{"formula": "clinometaborite (HBO2)", "case": "electrons as charge carriers", "xc": "HSE06+SOC", "S (900 K, doping 1e+18 cm⁻³) [μV K⁻¹]": -593, "S (900 K, doping 1e+19 cm⁻³) [μV K⁻¹]": -396, "S (900 K, doping 1e+20 cm⁻³) [μV K⁻¹]": -216, "S (900 K, doping 1e+21 cm⁻³) [μV K⁻¹]": -100}
{"formula": "Sc2Ba2O5", "sg": "Pbam", "case": "electrons as charge carriers", "xc": "HSE06+SOC", "S (900 K, doping 1e+18 cm⁻³) [μV K⁻¹]": -677, "S (900 K, doping 1e+19 cm⁻³) [μV K⁻¹]": -479, "S (900 K, doping 1e+20 cm⁻³) [μV K⁻¹]": -285, "S (900 K, doping 1e+21 cm⁻³) [μV K⁻¹]": -112}
{"formula": "SbS2", "sg": "C2/m", "case": "hole transport", "xc": "r2SCAN+SOC", "S (900 K, doping 1e+18 cm⁻³) [μV K⁻¹]": 686, "S (900 K, doping 1e+19 cm⁻³) [μV K⁻¹]": 493, "S (900 K, doping 1e+20 cm⁻³) [μV K⁻¹]": 300, "S (900 K, doping 1e+21 cm⁻³) [μV K⁻¹]": 134}
{"formula": "Zn2HgMgS4", "sg": "I-42m", "case": "hole transport", "xc": "r2SCAN+SOC", "S (900 K, doping 1e+18 cm⁻³) [μV K⁻¹]": 766, "S (900 K, doping 1e+19 cm⁻³) [μV K⁻¹]": 568, "S (900 K, doping 1e+20 cm⁻³) [μV K⁻¹]": 372, "S (900 K, doping 1e+21 cm⁻³) [μV K⁻¹]": 187}
{"formula": "BiCa2Ba2SbO", "sg": "I4mm", "case": "hole transport", "xc": "HSE06+SOC", "S (900 K, doping 1e+18 cm⁻³) [μV K⁻¹]": 72, "S (900 K, doping 1e+19 cm⁻³) [μV K⁻¹]": 266, "S (900 K, doping 1e+20 cm⁻³) [μV K⁻¹]": 126}
{"formula": "SnAg2SiTe4", "sg": "Fmm2", "case": "hole transport", "xc": "HSE06+SOC", "S (900 K, doping 1e+18 cm⁻³) [μV K⁻¹]": 288, "S (900 K, doping 1e+19 cm⁻³) [μV K⁻¹]": 461, "S (900 K, doping 1e+20 cm⁻³) [μV K⁻¹]": 277, "S (900 K, doping 1e+21 cm⁻³) [μV K⁻¹]": 112}
{"formula": "VSbO2F6", "sg": "P-1", "case": "electrons as charge carriers", "xc": "r2SCAN+SOC", "remark": "The electrons are so heavy that they may hop rather than move in bands, which the calculation assumes", "S (900 K, doping 1e+18 cm⁻³) [μV K⁻¹]": -804, "S (900 K, doping 1e+19 cm⁻³) [μV K⁻¹]": -605, "S (900 K, doping 1e+20 cm⁻³) [μV K⁻¹]": -406, "S (900 K, doping 1e+21 cm⁻³) [μV K⁻¹]": -204}
{"formula": "Al2BaP2", "sg": "P21/c", "case": "electrons as charge carriers", "xc": "HSE06+SOC", "S (900 K, doping 1e+18 cm⁻³) [μV K⁻¹]": -711, "S (900 K, doping 1e+19 cm⁻³) [μV K⁻¹]": -514, "S (900 K, doping 1e+20 cm⁻³) [μV K⁻¹]": -318, "S (900 K, doping 1e+21 cm⁻³) [μV K⁻¹]": -141}
{"formula": "SrScSi4N7", "sg": "P63mc", "case": "electrons", "xc": "r2SCAN+SOC", "S (900 K, doping 1e+18 cm⁻³) [μV K⁻¹]": -778, "S (900 K, doping 1e+19 cm⁻³) [μV K⁻¹]": -580, "S (900 K, doping 1e+20 cm⁻³) [μV K⁻¹]": -383, "S (900 K, doping 1e+21 cm⁻³) [μV K⁻¹]": -196}
{"formula": "In2BiS4", "sg": "Imma", "case": "electrons as charge carriers", "xc": "HSE06+SOC", "S (900 K, doping 1e+18 cm⁻³) [μV K⁻¹]": -11, "S (900 K, doping 1e+19 cm⁻³) [μV K⁻¹]": -11, "S (900 K, doping 1e+20 cm⁻³) [μV K⁻¹]": -11, "S (900 K, doping 1e+21 cm⁻³) [μV K⁻¹]": -8}
{"formula": "ErLiO2", "sg": "I41/amd", "case": "hole transport", "xc": "DFT-HSE06", "S (900 K, doping 1e+18 cm⁻³) [μV K⁻¹]": 838, "S (900 K, doping 1e+19 cm⁻³) [μV K⁻¹]": 640, "S (900 K, doping 1e+20 cm⁻³) [μV K⁻¹]": 441, "S (900 K, doping 1e+21 cm⁻³) [μV K⁻¹]": 243}
{"formula": "In2Li2GeS6", "sg": "Cc", "case": "electrons as charge carriers", "xc": "HSE06+SOC", "S (900 K, doping 1e+18 cm⁻³) [μV K⁻¹]": -536, "S (900 K, doping 1e+19 cm⁻³) [μV K⁻¹]": -339, "S (900 K, doping 1e+20 cm⁻³) [μV K⁻¹]": -159}